1. Au1 Cu1 Hf1 (P4/nmm): r2SCAN, with independent particles film extinction coefficient at 193 nm 2.34, Re(ñ) of the film at 193 nm 1.56
2. FeVO$_{4}$·H$_{2}$O (P$\bar{1}$): r2SCAN+U with the gap of HSE06, with independent particles film extinction coefficient at 193 nm 0.96, Re(ñ) of the film at 193 nm 2.04